First-principles data

Q: What does r²SCAN+rVV10 give for C13H10BrN3O2 in P-1?
A: The average volume per atom is 10.1 A^3/atom.

Q: What does r²SCAN+rVV10 give for K2NaIrCl6 in I4/m?
A: The average volume per atom is 24.4 A^3/atom.

Task: estimate the r2SCAN result for Cu$_2$MgMnS$_4$ in I$\bar{4}$2m, tetragonal.
Answer: average volume per atom 19.3 A^3/atom

Task: estimate the r2SCAN result for Sc$_3$CoAl$_3$Si$_2$ in P$\bar{6}$2m, hexagonal.
Answer: average volume per atom 16.4 A^3/atom

Q: What does r2SCAN give for BaPd3P2 in C2/m?
A: The average volume per atom is 19.6 A^3/atom.

Q: What does r²SCAN+rVV10 give for K$_4$AuOCl in Cmcm, orthorhombic?
A: The average volume per atom is 29.7 A^3/atom.

Task: estimate the r2SCAN result for SrCuAu in P$\bar{6}$m2, hexagonal.
Answer: average volume per atom 23.8 A^3/atom

Task: estimate the r²SCAN+rVV10 result for AuGaTe2 in P1.
Answer: average volume per atom 29.4 A^3/atom